(001)-oriented TiBaO$_3$ surface [#99], tetragonal perovskite structure, 16.5 Å slab, relaxed in the 1×1 cell, cut between atomic planes 1.97 Å apart, with O outermost on one side and Ba on the other, on the side cut with O outermost, for the Ba atom 2.01 Å below the outermost atom by DFT-r2SCAN (remark: in r2SCAN the structure is unstable, or nearly so, even before it's strained; may depend on the slab's thickness) => z − z$_{bulk}$ (z along the outward surface normal) 0.06 Å, in-plane shift Δr$_∥$ from the bulk lattice site 0.02 Å, partial charge from Bader analysis 1.56 e, nearest Ba–O separation 2.76 Å
Co [Fm-3m], step along [010] on the (100) surface, unreconstructed, one layer high, from the vicinal (301) surface with terraces 5.2 Å wide, for the Co atom with 9 neighbours within 2.94 Å by DFT-PBEsol => z − z$_{bulk}$ (z along the outward normal of the vicinal surface) 0.02 Å, mean signed deviation of bond lengths from their bulk values -0.2 %, mean energy of the filled d states (E$_F$ set to zero) -2.06 eV, site-resolved magnetic moment 1.74 μB